Calculated properties

hydrogen adatom on amorphous SiO₂ with a surface OH density of 4.1 per nm², areal density of adsorbates: 0.69 nm⁻² | rev-vdW-DF2//r²SCAN+rVV10 (remark: the same calculation in r2SCAN+rVV10 missed its lab check; one small patch, and a learned potential made the glass; the surface is metastable, as it has a lower form) | E_ads (negative for stable adsorption) -0.11 eV | adsorption energy relative to ½ H₂ 2.32 eV
NMe3 adsorbed on bare α-Al2O3(0001), molecular adsorption, coverage 0.73 nm⁻² | rev-vdW-DF2//r²SCAN+rVV10 | E_ads (negative for stable adsorption) -2.10 eV
trisilylamine adsorbed on Si(100)-(2×1), with one NH2 and one H on each dimer, and every NH2 on the same side of the row, molecular adsorption, coverage 0.85 nm⁻² | r²SCAN+rVV10 (remark: not checked against measurements) | E_ads (negative for stable adsorption) -0.51 eV